Calculated properties

Within r²SCAN+rVV10 with HSE06 band edges, tetragonal AcOBr(001) covered by tetragonal Cu2HgSiTe4(001) is found to have a valence offset (film less substrate) of 2.75 eV and a conduction offset (film less substrate) of -1.74 eV.
Within r²SCAN+rVV10 with HSE06 band edges, rhombohedral CrCl3(0001) covered by trigonal Mg3Nb6O11(0001) is found to have a valence offset (film less substrate) of 2.49 eV and a conduction offset (film less substrate) of -0.243 eV.
Pm-3m SrTiO3(110) on P21/m TiS3(10-1) was studied in r²SCAN+rVV10 with HSE06 band edges, where its valence offset (film less substrate) equals -1.77 eV and its conduction offset (film less substrate) equals 0.480 eV.
tetragonal FeGa3(001) covered by cubic KCl(100) was studied in r²SCAN+rVV10 with HSE06 band edges, where its valence offset (film less substrate) equals -3.57 eV and its conduction offset (film less substrate) equals 2.10 eV.
InSe(0001) (P63/mmc) covered by tetragonal La2O2Te(101) was studied in r²SCAN+rVV10 with HSE06 band edges, where its valence offset (film less substrate) equals 1.46 eV and its conduction offset (film less substrate) equals 2.96 eV.
Within r²SCAN+rVV10 with HSE06 band edges, tetragonal SrHCl(001) covered by cubic LiF(100), fit 2 is found to have a valence offset (film less substrate) of -2.61 eV and a conduction offset (film less substrate) of 4.20 eV.
orthorhombic Si2CN4(100) covered by cubic BAs(110) was studied in r²SCAN+rVV10 with HSE06 band edges, where its valence offset (film less substrate) equals 2.48 eV and its conduction offset (film less substrate) equals -1.53 eV.
Within r²SCAN+rVV10 with HSE06 band edges, rhombohedral Ba3V2O8(01-12) covered by tetragonal OsAl2(001) is found to have a valence offset (film less substrate) of 4.13 eV and a conduction offset (film less substrate) of -0.176 eV.
orthorhombic AgCd2GaS4(100) covered by cubic SrCl2(110) was studied in r²SCAN+rVV10 with HSE06 band edges, where its valence offset (film less substrate) equals -1.77 eV and its conduction offset (film less substrate) equals 2.65 eV.
Within r²SCAN+rVV10 with HSE06 band edges, trigonal CaMg2N2(0001) covered by cubic SrF2(111) is found to have a valence offset (film less substrate) of -6.64 eV and a conduction offset (film less substrate) of -0.878 eV.
tetragonal CuGaS2(101) covered by cubic KF(100) was studied in r²SCAN+rVV10 with HSE06 band edges, where its valence offset (film less substrate) equals -3.10 eV and its conduction offset (film less substrate) equals 3.12 eV.
Within r²SCAN+rVV10 with HSE06 band edges, tetragonal Ag2ZnSnS4(001) covered by tetragonal CaWO4(001) is found to have a valence offset (film less substrate) of -3.20 eV and a conduction offset (film less substrate) of 1.05 eV.